At the r²SCAN+U level, a (01-12) slab of rhombohedral Mn2La3Sb3O14 (space group R-3m) shows a surface energy of 1.40 J/m2.
At the r2SCAN meta-GGA level, the (001) surface of Fe3Al3Si2 (space group P-1) shows a surface energy of 1.68 J/m2.
At the r²SCAN+rVV10 level, a (1 0 -1) slab of monoclinic thallium indium selenide (TlIn5Se7) (space group P2_1/m) shows a surface energy of 0.47 J/m2.
According to r2SCAN meta-GGA, the (201) surface of ScPtAl (space group Pnma) has a surface energy of 1.63 J/m2.
According to r2SCAN meta-GGA, the (123) surface of Fe5Al6 (space group Immm) has a surface energy of 1.68 J/m2.
According to r2SCAN meta-GGA, a (0 1 0) slab of orthorhombic Ba-Pd compound Ba5Pd6 (space group Cmmm) has a surface energy of 0.33 J/m2.
At the r2SCAN meta-GGA level, a (1 -2 1) slab of triclinic beryllium nickel oxide (Be15NiO16) (space group P1) shows a surface energy of 1.38 J/m2.
According to r2SCAN meta-GGA, a (0001) slab of hexagonal calcium cobalt bromide (Ca2Co2Br) (space group P6_3/mmc) has a surface energy of 0.38 J/m2.
At the r2SCAN meta-GGA level, a (2 1 3) slab of tetragonal Nb-Mo compound Nb2Mo (space group I4/mmm) shows a surface energy of 2.82 J/m2.
According to r2SCAN meta-GGA, the (20-23) surface of LaCuSi (space group P63/mmc) has a surface energy of 1.21 J/m2.
At the r²SCAN+rVV10 level, the (100) surface of InAlSe2 (space group I4/mcm) (remark: perhaps lowered by a distortion) shows a surface energy of 0.31 J/m2.
At the r²SCAN+rVV10 level, a (1 0 0) slab of orthorhombic strontium dihydroxide (space group Pnma) shows a surface energy of 0.44 J/m2.